Computed values

When Ni3SiB in C2/m is calculated with r2SCAN, the plasma energy is 3.29 eV, the RMS Fermi velocity is 3.83 ×10⁵ m/s, the product of resistivity and mean free path is 18.9 ×10⁻¹⁶ Ω m², the minimum unscreened plasma frequency is 2.47 eV, the plasma frequency along the direction where it is highest is 4.15 eV and the product of resistivity and electron mean free path along the most favourable axis is 12.8 ×10⁻¹⁶ Ω m².

We ran r2SCAN on HfZrCu2Ga2 in P-6m2 and found that its plasma energy is 2.72 eV, its RMS Fermi velocity is 4.55 ×10⁵ m/s, its product of resistivity and mean free path is 32.6 ×10⁻¹⁶ Ω m², its minimum unscreened plasma frequency is 1.92 eV, its plasma frequency along the direction where it is highest is 3.05 eV and its product of resistivity and electron mean free path along the most favourable axis is 27.0 ×10⁻¹⁶ Ω m².

When La2ScPt2 in P4/mbm is calculated with r2SCAN, the plasma energy is 2.86 eV, the RMS Fermi velocity is 2.61 ×10⁵ m/s, the product of resistivity and mean free path is 17.6 ×10⁻¹⁶ Ω m², the minimum unscreened plasma frequency is 2.70 eV, the plasma frequency along the direction where it is highest is 3.15 eV and the product of resistivity and electron mean free path along the most favourable axis is 14.6 ×10⁻¹⁶ Ω m².

We ran r2SCAN on Sc3Co8Ga in R3m and found that its plasma energy is 2.81 eV, its RMS Fermi velocity is 2.02 ×10⁵ m/s, its product of resistivity and mean free path is 15.5 ×10⁻¹⁶ Ω m², its minimum unscreened plasma frequency is 2.62 eV, its plasma frequency along the direction where it is highest is 3.15 eV and its product of resistivity and electron mean free path along the most favourable axis is 14.6 ×10⁻¹⁶ Ω m².

When Fe2RhIr in P4/mmm is calculated with r2SCAN, the plasma energy is 1.96 eV, the RMS Fermi velocity is 2.88 ×10⁵ m/s, the product of resistivity and mean free path is 43.1 ×10⁻¹⁶ Ω m², the minimum unscreened plasma frequency is 1.92 eV, the plasma frequency along the direction where it is highest is 2.04 eV and the product of resistivity and electron mean free path along the most favourable axis is 38.7 ×10⁻¹⁶ Ω m².

We ran r2SCAN on ScWMo2 in Imm2 and found that its plasma energy is 5.10 eV, its RMS Fermi velocity is 4.55 ×10⁵ m/s, its product of resistivity and mean free path is 9.51 ×10⁻¹⁶ Ω m², its minimum unscreened plasma frequency is 4.18 eV, its plasma frequency along the direction where it is highest is 5.94 eV and its product of resistivity and electron mean free path along the most favourable axis is 7.26 ×10⁻¹⁶ Ω m².

When Sc2Pt2Ag in P4/mbm is calculated with r2SCAN, the plasma energy is 4.55 eV, the RMS Fermi velocity is 4.84 ×10⁵ m/s, the product of resistivity and mean free path is 12.8 ×10⁻¹⁶ Ω m², the minimum unscreened plasma frequency is 4.08 eV, the plasma frequency along the direction where it is highest is 5.37 eV and the product of resistivity and electron mean free path along the most favourable axis is 10.3 ×10⁻¹⁶ Ω m².

We ran r2SCAN on SrCaPd4In2 in P-6m2 and found that its plasma energy is 5.64 eV, its RMS Fermi velocity is 8.15 ×10⁵ m/s, its product of resistivity and mean free path is 13.2 ×10⁻¹⁶ Ω m², its minimum unscreened plasma frequency is 3.85 eV, its plasma frequency along the direction where it is highest is 6.35 eV and its product of resistivity and electron mean free path along the most favourable axis is 10.6 ×10⁻¹⁶ Ω m².

When V3Rh3Pd2 in Immm is calculated with r2SCAN, the plasma energy is 3.51 eV, the RMS Fermi velocity is 2.87 ×10⁵ m/s, the product of resistivity and mean free path is 12.7 ×10⁻¹⁶ Ω m², the minimum unscreened plasma frequency is 2.58 eV, the plasma frequency along the direction where it is highest is 4.09 eV and the product of resistivity and electron mean free path along the most favourable axis is 9.37 ×10⁻¹⁶ Ω m².

When Mn2Au3Al3 in P63/mcm is calculated with r2SCAN, the plasma energy is 4.40 eV, the RMS Fermi velocity is 6.87 ×10⁵ m/s, the product of resistivity and mean free path is 19.4 ×10⁻¹⁶ Ω m², the minimum unscreened plasma frequency is 3.68 eV, the plasma frequency along the direction where it is highest is 5.58 eV and the product of resistivity and electron mean free path along the most favourable axis is 12.3 ×10⁻¹⁶ Ω m².

When Sc3PTe in P21/m is calculated with r2SCAN, the plasma energy is 1.86 eV, the RMS Fermi velocity is 2.37 ×10⁵ m/s, the product of resistivity and mean free path is 35.3 ×10⁻¹⁶ Ω m², the minimum unscreened plasma frequency is 1.54 eV, the plasma frequency along the direction where it is highest is 2.17 eV and the product of resistivity and electron mean free path along the most favourable axis is 26.1 ×10⁻¹⁶ Ω m².

When BiSc2O2 in I4/mmm is calculated with r2SCAN, the plasma energy is 5.13 eV, the RMS Fermi velocity is 12.6 ×10⁵ m/s, the product of resistivity and mean free path is 23.5 ×10⁻¹⁶ Ω m², the minimum unscreened plasma frequency is 0.41 eV, the plasma frequency along the direction where it is highest is 6.28 eV and the product of resistivity and electron mean free path along the most favourable axis is 15.7 ×10⁻¹⁶ Ω m².

We ran r2SCAN on MgPtAu in Cm and found that its plasma energy is 6.25 eV, its RMS Fermi velocity is 10.3 ×10⁵ m/s, its product of resistivity and mean free path is 13.4 ×10⁻¹⁶ Ω m², its minimum unscreened plasma frequency is 5.07 eV, its plasma frequency along the direction where it is highest is 7.32 eV and its product of resistivity and electron mean free path along the most favourable axis is 9.91 ×10⁻¹⁶ Ω m².

We ran r2SCAN on Ni2Rh2GeSi in P4mm and found that its plasma energy is 3.81 eV, its RMS Fermi velocity is 3.13 ×10⁵ m/s, its product of resistivity and mean free path is 11.2 ×10⁻¹⁶ Ω m², its minimum unscreened plasma frequency is 3.65 eV, its plasma frequency along the direction where it is highest is 3.89 eV and its product of resistivity and electron mean free path along the most favourable axis is 11.1 ×10⁻¹⁶ Ω m².

When Ca2Cu in C2/m is calculated with r2SCAN, the plasma energy is 3.70 eV, the RMS Fermi velocity is 4.58 ×10⁵ m/s, the product of resistivity and mean free path is 18.7 ×10⁻¹⁶ Ω m², the minimum unscreened plasma frequency is 3.11 eV, the plasma frequency along the direction where it is highest is 4.53 eV and the product of resistivity and electron mean free path along the most favourable axis is 13.5 ×10⁻¹⁶ Ω m².

When RuZn in P4/nmm is calculated with r2SCAN, the plasma energy is 3.39 eV, the RMS Fermi velocity is 3.99 ×10⁵ m/s, the product of resistivity and mean free path is 21.9 ×10⁻¹⁶ Ω m², the minimum unscreened plasma frequency is 3.25 eV, the plasma frequency along the direction where it is highest is 3.45 eV and the product of resistivity and electron mean free path along the most favourable axis is 21.3 ×10⁻¹⁶ Ω m².

We ran r2SCAN on Hf3Zr3CuSb2 in P-62m and found that its plasma energy is 2.96 eV, its RMS Fermi velocity is 3.36 ×10⁵ m/s, its product of resistivity and mean free path is 19.3 ×10⁻¹⁶ Ω m², its minimum unscreened plasma frequency is 1.48 eV, its plasma frequency along the direction where it is highest is 4.68 eV and its product of resistivity and electron mean free path along the most favourable axis is 7.88 ×10⁻¹⁶ Ω m².

When TaNb2Ru3 in Pmma is calculated with r2SCAN, the plasma energy is 2.94 eV, the RMS Fermi velocity is 3.96 ×10⁵ m/s, the product of resistivity and mean free path is 24.5 ×10⁻¹⁶ Ω m², the minimum unscreened plasma frequency is 1.96 eV, the plasma frequency along the direction where it is highest is 3.50 eV and the product of resistivity and electron mean free path along the most favourable axis is 17.6 ×10⁻¹⁶ Ω m².

We ran r2SCAN on Zr3IrPd2 in Cmmm and found that its plasma energy is 4.47 eV, its RMS Fermi velocity is 3.93 ×10⁵ m/s, its product of resistivity and mean free path is 10.5 ×10⁻¹⁶ Ω m², its minimum unscreened plasma frequency is 3.27 eV, its plasma frequency along the direction where it is highest is 5.34 eV and its product of resistivity and electron mean free path along the most favourable axis is 7.80 ×10⁻¹⁶ Ω m².

When Sc4V2Al3C3 in C2/c is calculated with r2SCAN, the plasma energy is 2.61 eV, the RMS Fermi velocity is 2.75 ×10⁵ m/s, the product of resistivity and mean free path is 21.2 ×10⁻¹⁶ Ω m², the minimum unscreened plasma frequency is 1.46 eV, the plasma frequency along the direction where it is highest is 3.13 eV and the product of resistivity and electron mean free path along the most favourable axis is 15.0 ×10⁻¹⁶ Ω m².

We ran r2SCAN on Mg2Pd4SnSb in R-3m and found that its plasma energy is 6.30 eV, its RMS Fermi velocity is 8.70 ×10⁵ m/s, its product of resistivity and mean free path is 11.1 ×10⁻¹⁶ Ω m², its minimum unscreened plasma frequency is 6.15 eV, its plasma frequency along the direction where it is highest is 6.38 eV and its product of resistivity and electron mean free path along the most favourable axis is 10.8 ×10⁻¹⁶ Ω m².

We ran r2SCAN on Sc3RuPt2 in P-3m1 and found that its plasma energy is 5.68 eV, its RMS Fermi velocity is 5.80 ×10⁵ m/s, its product of resistivity and mean free path is 9.65 ×10⁻¹⁶ Ω m², its minimum unscreened plasma frequency is 5.63 eV, its plasma frequency along the direction where it is highest is 5.70 eV and its product of resistivity and electron mean free path along the most favourable axis is 9.59 ×10⁻¹⁶ Ω m².

We ran r2SCAN+rVV10 on Y8GeTe4S3 in R-3m and found that its plasma energy is 3.07 eV, its RMS Fermi velocity is 4.77 ×10⁵ m/s, its product of resistivity and mean free path is 27.1 ×10⁻¹⁶ Ω m², its minimum unscreened plasma frequency is 2.04 eV, its plasma frequency along the direction where it is highest is 3.48 eV and its product of resistivity and electron mean free path along the most favourable axis is 21.6 ×10⁻¹⁶ Ω m².

We ran r2SCAN on Mo2Co3Rh3 in Pm and found that its plasma energy is 2.80 eV, its RMS Fermi velocity is 2.45 ×10⁵ m/s, its product of resistivity and mean free path is 17.7 ×10⁻¹⁶ Ω m², its minimum unscreened plasma frequency is 2.25 eV, its plasma frequency along the direction where it is highest is 3.40 eV and its product of resistivity and electron mean free path along the most favourable axis is 11.8 ×10⁻¹⁶ Ω m².

We ran r2SCAN on La12MgCu5 in Immm and found that its plasma energy is 1.61 eV, its RMS Fermi velocity is 1.51 ×10⁵ m/s, its product of resistivity and mean free path is 31.6 ×10⁻¹⁶ Ω m², its minimum unscreened plasma frequency is 1.47 eV, its plasma frequency along the direction where it is highest is 1.80 eV and its product of resistivity and electron mean free path along the most favourable axis is 26.2 ×10⁻¹⁶ Ω m².

When Fe5NiAl6 in Cmmm is calculated with r2SCAN, the plasma energy is 2.64 eV, the RMS Fermi velocity is 2.85 ×10⁵ m/s, the product of resistivity and mean free path is 21.7 ×10⁻¹⁶ Ω m², the minimum unscreened plasma frequency is 2.54 eV, the plasma frequency along the direction where it is highest is 2.82 eV and the product of resistivity and electron mean free path along the most favourable axis is 19.5 ×10⁻¹⁶ Ω m².

When Ni2Pd6Cu3 in P-1 is calculated with r2SCAN, the plasma energy is 4.50 eV, the RMS Fermi velocity is 4.25 ×10⁵ m/s, the product of resistivity and mean free path is 13.2 ×10⁻¹⁶ Ω m², the minimum unscreened plasma frequency is 4.07 eV, the plasma frequency along the direction where it is highest is 4.93 eV and the product of resistivity and electron mean free path along the most favourable axis is 11.3 ×10⁻¹⁶ Ω m².

We ran r2SCAN on MgTiNb in P4/nmm and found that its plasma energy is 3.74 eV, its RMS Fermi velocity is 3.52 ×10⁵ m/s, its product of resistivity and mean free path is 12.9 ×10⁻¹⁶ Ω m², its minimum unscreened plasma frequency is 3.39 eV, its plasma frequency along the direction where it is highest is 3.90 eV and its product of resistivity and electron mean free path along the most favourable axis is 11.9 ×10⁻¹⁶ Ω m².

When TmNi4In in F-43m is calculated with r2SCAN, the plasma energy is 3.50 eV, the RMS Fermi velocity is 2.98 ×10⁵ m/s and the product of resistivity and mean free path is 12.5 ×10⁻¹⁶ Ω m².

When ScNi2Zn3 in P6/mmm is calculated with r2SCAN, the plasma energy is 5.67 eV, the RMS Fermi velocity is 5.49 ×10⁵ m/s, the product of resistivity and mean free path is 8.96 ×10⁻¹⁶ Ω m², the minimum unscreened plasma frequency is 5.03 eV, the plasma frequency along the direction where it is highest is 6.76 eV and the product of resistivity and electron mean free path along the most favourable axis is 6.84 ×10⁻¹⁶ Ω m².

When FeRh5Ir6 in Immm is calculated with r2SCAN, the plasma energy is 4.11 eV, the RMS Fermi velocity is 2.89 ×10⁵ m/s, the product of resistivity and mean free path is 9.49 ×10⁻¹⁶ Ω m², the minimum unscreened plasma frequency is 3.55 eV, the plasma frequency along the direction where it is highest is 4.44 eV and the product of resistivity and electron mean free path along the most favourable axis is 8.33 ×10⁻¹⁶ Ω m².

We ran r2SCAN+rVV10 on Sc5Sb4Te in I4/m and found that its plasma energy is 3.16 eV, its RMS Fermi velocity is 6.15 ×10⁵ m/s, its product of resistivity and mean free path is 30.7 ×10⁻¹⁶ Ω m², its minimum unscreened plasma frequency is 3.12 eV, its plasma frequency along the direction where it is highest is 3.25 eV and its product of resistivity and electron mean free path along the most favourable axis is 29.0 ×10⁻¹⁶ Ω m².